Within VASP (HSE06 single points, Freysoldt), threefold vacancy beside Al in HfO2, 5 nm on 3.6 nm of SiO2 is found to have a binding energy of 1.26 eV, a memory window of 3.62 V, a log10 of the retention time in s of 6.73 and a log10 of the erase time in s of -2.42.